{"compound": "Sc segregated to the coincidence interface between Mo(110) and TiN(001)", "system": "solute occupying the most open Mo site, one per 0.84 nm², surface cells matched 12:10, rotated by 26.2°, TiN strained -1.9% and -4.1%", "method": "DFT-r2SCAN", "remark": "not checked against measurements; an idealized interface, with no sites tried inside the TiN", "segregation energy from a substitutional site in bulk Mo (negative if bound) [eV]": -0.69}
{"compound": "Co at a Si site of the [001] Σ5 (310) symmetric tilt grain boundary in C1 (CaF2-type) NiSi2", "system": "solute on the Si site 1.0 Å away from the interface plane, boundary area of 0.92 nm² per solute atom", "method": "DFT-r2SCAN", "remark": "not checked against measurements", "segregation energy from a substitutional site in bulk NiSi2 (negative if bound) [eV]": 0.40}
{"compound": "the gas-phase protolysis Mo((CH3)3CN)2Cl2 + N2H4 → Mo((CH3)3CN)2(NH2NH)Cl + HCl", "method": "transition-state theory with Eckart tunneling on r2SCAN-D4//ωB97X-D3(BJ)", "remark": "the same calculation in ωB97M-V missed its lab check on rates", "log10 of the rate constant in cm³ molecule⁻¹ s⁻¹ (100 °C, high-pressure limit)": -18.0, "log10 of the rate constant in cm³ molecule⁻¹ s⁻¹ (200 °C, high-pressure limit)": -17.2, "log10 of the rate constant in cm³ molecule⁻¹ s⁻¹ (300 °C, high-pressure limit)": -16.7, "log10 of the rate constant in cm³ molecule⁻¹ s⁻¹ (400 °C, high-pressure limit)": -16.3}
{"compound": "monoclinic HfO2", "space_group": "P21/c", "system": "In on Hf's site next to S on O's site, charge 0, spin 1/2, on the O site with 3 Hf at a mean 2.08 Å, about C1 symmetry, nucleus: O with 2 Hf at 2.06 to 2.07 Å, 1 In at 2.34 Å and 1 S at 2.36 Å, 2.36 Å from the atom with the most spin", "method": "DFT-HSE06", "remark": "this charge is never the stable one", "principal ¹⁷O hyperfine value (smallest in size) [MHz]": -5.57, "principal ¹⁷O hyperfine value (middle in size) [MHz]": -6.96, "principal ¹⁷O hyperfine value (largest in size) [MHz]": -185, "core-polarization part of the isotropic ¹⁷O hyperfine coupling [MHz]": 51.5}
{"compound": "(0001) surface of α-quartz SiO2, originally bare and siloxane-terminated, then dosed with 4.9 HF per nm²", "system": "recoil ejection of SiF2 from the surface, SiF2 with 2 Si-O bonds to the surface given a translational kick straight out along the normal, its Si starting 1.34 Å under the highest atom, in a 1.44 nm² cell at 0 K", "method": "DFT-r2SCAN", "mean length of its Si-O bonds to the surface (before the kick) [Å]": 1.60, "mean Si-F bond length within the group (before the kick) [Å]": 1.58, "total Bader charge of the group (before the kick) [e]": 1.59, "Bader charge of the kicked Si (before the kick) [e]": 3.26, "mean Bader charge of the O bonded to it (before the kick) [e]": -1.61}
{"compound": "HCOOH adsorbed at a hydroxylated β-Ga2O3(010) surface with 5.8 singly coordinated and 5.8 bridging OH per nm²", "system": "coverage 0.73 per nm², reacted: split into CHO2 (on Ga) and H (on O), 1 O-H bond opened", "method": "ωB97M-V//r2SCAN+rVV10", "remark": "not checked against measurements; other products may be lower", "reactive adsorption energy from the gas (negative if exothermic) [eV]": -1.32}
{"compound": "wurtzite aluminum nitride", "space_group": "P63mc, No. 186", "system": "(S_N + Be_Al) complex, charge +1, Cs symmetry, local vibrational mode: the only one", "method": "DFT-r2SCAN", "remark": "may lie within the host's longitudinal optical band", "harmonic wavenumber [cm-1]": 951}
{"compound": "gaseous SiH3(CH2Ph)", "system": "name: (benzyl)silane", "method": "G0W0@ωB97X-D3(BJ)//ωB97X-D3(BJ)", "binding energy of occupied level 13 (counted from the highest, with levels of like energy grouped) [eV]": 19.2, "binding energy of occupied level 14 (counted from the highest, with levels of like energy grouped) [eV]": 19.7}
{"compound": "Re", "space_group": "P63/mmc", "system": "free-standing 0.67 nm thick (0001) film, 3 atomic layers", "method": "PBEsol on rescaled r2SCAN geometries", "remark": "this method missed its lab check on elements' work functions", "work function [eV]": 5.15}
{"compound": "(100) ScF3 at the fivefold site", "system": "reaction Sc(NMe3)2* + 3 F* → Sc vacancy + ScF3(NMe3)2(g) at a top Sc atom (originally bonded to 5 F), cell area 1.62 nm²", "method": "HSE06-D3(BJ)//r2SCAN+rVV10", "remark": "not checked against measurements; a state may be metastable; includes a rearrangement of the surface; the vacancy's form may be peculiar to r2SCAN+rVV10", "desorption energy of the etch product [eV]": 3.78}
{"compound": "a-In-Ga-O (cation ratio In:Ga = 1:1)", "system": "O atom (bonded to 1 In and 2 Ga; 2.43 Å from the defect) at interstitial H (charge -1; as a hydroxyl; nearest metals Ga at 2.4 Å, In at 2.7 Å, In at 2.8 Å, Ga at 3.0 Å and Ga at 3.1 Å)", "method": "HSE06 on r2SCAN geometries", "remark": "such values missed their lab check; a learned potential made the glass; it may ionize in a larger cell; metals trap two of the electrons, and in HSE06 such forms are almost never as stable as charge +1", "quadrupole coupling C_Q of ¹⁷O [MHz]": 4.38}
{"compound": "HfZrO4", "space_group": "Pc", "system": "Al on Hf's site next to N on O's site, polar orthorhombic phase, Hf and Zr in alternate (001) planes, charge +1, spin 1/2, on the O site with 2 Hf and 1 Zr at a mean 2.11 Å, about C1 symmetry, nucleus: N with 1 O at 1.40 Å, 1 Al at 1.93 Å and 1 Zr at 2.36 Å, part of the defect and with the most spin", "method": "PBEsol on HSE06 geometries", "isotropic ¹⁴N hyperfine coupling a [MHz]": 21.6, "axial ¹⁴N hyperfine coupling b (A∥ = a + 2b) [MHz]": 38.1, "quadrupole coupling eQVzz/h of ¹⁴N [MHz]": -6.18, "net spin on the atom (in its Voronoi cell) [electrons]": 0.747}
{"compound": "gas-phase reaction Bi(SiH3)3 → Bi(SiH3)2 + SiH3", "method": "a collision-limit estimate on ωB97M-V//PBE0-D3(BJ)", "remark": "not checked against measurements", "log10 of an upper bound on the high-pressure rate constant in s⁻¹ (300 °C)": -1.7, "log10 of an upper bound on the high-pressure rate constant in s⁻¹ (400 °C)": 1.3}
{"compound": "amorphous Si2N2O with 1.7 NH2, 3.4 OH and 3.4 NH per nm²", "system": "etch step (*NH)(*O)SiF2 + HCl(g) → (*O)SiClF2···*NH2 (HCl adding across the Si-N back bond; once the site has reacted with 1 HF), at the Si that starts bonded to F at 1.58, F at 1.60, O at 1.62 and N at 1.68 Å, 1.18 nm² cell", "method": "r2SCAN+rVV10", "remark": "not checked against measurements; a proton is already shared or passed in the adsorbed state; one patch of a glass that a learned potential made; one site of one small amorphous model; the surface is metastable, as it has a lower form", "adsorption energy before reaction (negative if bound) [eV]": -0.95}
{"compound": "InN (P63mc) with Sn on 6.25% of the In sites (2.0×10²¹ cm⁻³)", "system": "periodic array of neutral dopants, at the undoped r2SCAN lattice, no spin-orbit coupling", "method": "LAK on r2SCAN geometries", "remark": "not checked against measurements", "dopant scattering potential for electrons (rms matrix element times cell volume, between states 0.55 Å⁻¹ apart and 1.44 eV from the band edge) [eV Å³]": 40}
{"compound": "monoclinic ZrO2", "space_group": "P21/c", "system": "N on O's site next to Sr on Zr's site, charge +3, at a 3-fold site of O, C1 symmetry, local vibrational mode: the 2nd highest of 2, an asymmetric O-N-O stretch", "method": "HSE06 at r2SCAN's lattice", "remark": "its lab check passed, but had no case like this", "harmonic wavenumber [cm-1]": 1351}
{"compound": "NH_ads → H_ads + N_ads on the (100) surface of iridium", "method": "rev-vdW-DF2", "remark": "not checked against measurements", "reaction energy (each species adsorbed separately) [eV]": 0.27}
{"compound": "ordered Mg0.75Cd0.25Te", "space_group": "P-43m, No. 215", "system": "point defect Ir_Mg, ordered phase of the alloy", "method": "r2SCAN+rVV10", "Bader charge of the Ir atom (defect charge +2) [e]": -0.17, "Bader charge of the Ir atom (defect charge 0) [e]": -0.11, "Bader charge of the Ir atom (defect charge -1) [e]": -0.28}
{"compound": "bilayer of GaSe-type Ga2SSe (S-Ga-Ga-Se from the bottom) on HfS2 in AbC BccB stacking", "system": "stacking order: bottom → top, anions: uppercase, in-plane lattices: strained to match", "method": "DFT (LDA)", "remark": "not checked against measurements", "energy relative to AbC AbbA stacking [meV per unit cell]": 19.99, "interlayer spacing between the facing atomic planes [Å]": 3.006, "electrostatic potential step (vacuum above minus below) [mV]": 232.6, "interlayer shear mode of rigid layers [cm-1]": 11.7, "interlayer breathing mode of rigid layers [cm-1]": 29.4}
{"compound": "SiO2-covered 4H-SiC(1-100)", "system": "C atom (bonded to 1 C at 1.73 Å and 3 Si at 1.90 to 2.00 Å; bonded to the added C; 1.2 Å into the 4H-SiC from the interface) at C on Si's site (charge 0; 2.0 Å into the 4H-SiC from the interface) in a stack", "method": "r2SCAN ΔSCF on HSE06 geometries", "remark": "atoms' shifts narrowly missed their lab check; one small model of the interface", "core-level C 1s binding-energy shift (relative to the same atom without the defect) [eV]": 0.56}
{"compound": "Al(CH2CHCH2)Cl(ads) → Al(CH2CHCH2)(ads) + Cl(ads) on Al-terminated Ni2Al3(10-11)", "method": "rev-vdW-DF2", "remark": "this method puts whole depositions too far uphill", "reaction energy (each species adsorbed separately) [eV]": 0.00}
{"compound": "pristine InP(110)", "system": "surface In atom (bonded to 3 P, and to Cl of the adsorbate; 0.3 Å below the adsorbate-free surface's top heavy atom) beside reacted Si2Cl6 (split into Cl5Si2 (on P) and Cl (on In)), areal coverage of 0.68 per square nanometer", "method": "r2SCAN+rVV10", "remark": "other products may be lower", "shortest bond length In-P [Å]": 2.51, "longest bond length In-P [Å]": 2.66, "bond length In-Cl (to the adsorbate) [Å]": 2.39}
{"compound": "Ta4N3", "space_group": "I4/mmm, No. 139", "system": "point defect In_Ta, NaCl-type lattice with ordered vacancies, most favourable of the nonequivalent sites", "method": "DFT-r2SCAN", "remark": "not checked against measurements; the ideal crystal is unstable in this method", "solution energy (against bulk In and bulk Ta) [eV]": 3.40}
{"compound": "Ga_Si near the a-SiO2/a-InGaZnO4 interface", "system": "site in the amorphous SiO2 film, 0.1 Å off interface 1, CN = 4 (O)", "method": "HISS", "remark": "one site in one model; the same calculation in HSE06 missed its lab check", "transition level above valence band of amorphous InGaZnO4 (0/-1) [eV]": 1.48}